DFT results

DFT (r2SCAN) predicts that CrO in P4_2/mmc (ε_biax = +1.6% in the (001) plane, all other strains zero) (remark: doubtful) has a mean electron mass of 1.01 m_e.